Formula, Case, Method, Remark, Initial-state ΔBE(O 1s) vs. the O mean in the defect-free film [eV], Defect-induced initial-state shift in the O 1s binding energy of the same atom [eV]
InGaZnO4 in the amorphous state, "O atom (bonded to 1 In, 1 Ga and 1 Zn; to 2 Ga and 1 Zn without the defect; 3.05 Å from the defect) at an O vacancy holding one H (charge -1; as H on metal; the missing O was bonded to 1 In, 2 Ga and 1 Zn; nearest metals Ga at 1.8 Å, Ga at 2.1 Å, In at 2.3 Å, Zn at 2.4 Å and In at 3.7 Å)", r²SCAN, "not checked against measurements; a learned potential made the glass; metals trap two of the electrons, and in HSE06 such forms are almost never as stable as charge +1; without the cell's charged background, about 0.2 eV higher per unit of positive charge; with the core hole its sign may differ", -0.48, -0.33